{"compound": "N3Ti2V", "space_group": "C2/m", "method": "DFT-r2SCAN", "volume per atom [Å^3/atom]": 9}
{"compound": "Y6O6(CN2)2Te", "space_group": "P-3m1", "method": "DFT-r2SCAN", "formation energy per atom [eV atom⁻¹]": -2.6}
{"compound": "thorium diphosphate", "space_group": "P-1", "method": "DFT-r2SCAN", "magnetization M [μB per atom]": 0.0}
{"compound": "monoclinic lithium metavanadate", "space_group": "C2/c", "method": "DFT-PBEsol", "formation energy per atom [eV atom⁻¹]": -2.4}
{"compound": "AgCuSiSrTe4", "space_group": "I-4", "method": "DFT-r2SCAN", "volume per atom [Å^3/atom]": 30}
{"compound": "SeSi4Ti3", "space_group": "I-4m2", "method": "DFT-r2SCAN", "compression modulus [GPa]": 120}
{"compound": "K2ScSbSe4", "space_group": "R-3m", "system": "(11-20) surface", "method": "r2SCAN+rVV10", "surface formation energy [J/m^2]": 0.5}
{"compound": "2H-barium nickel trioxide", "space_group": "P63/mmc", "method": "DFT-r2SCAN", "ρ [g/cm^3]": 6.14, "cohesive energy per atom [eV atom⁻¹]": 5.00}